Computed values

According to r²SCAN+rVV10, the band of the antisymmetric Sn-O stretch of OH bonded to Sn (one mode per cell) at the reacting site before the step Sn-O-H* + HfCl4 → Sn-O-HfCl3* + HCl (earlier: SnCl4 binds at O-H and loses Cl as HCl, then H2O replaces the grafted group's Cl with OH, releasing HCl (three times)) on (101) surface of α-cristobalite SiO2 with 4.9 Q³ silanols/nm² (1.6 nm² cell) (remark: such values missed their lab check in r2SCAN+rVV10) has a harmonic frequency of 602 cm⁻¹ and a harmonic frequency of the deuterated isotopologue (D replacing H) of 586 cm⁻¹.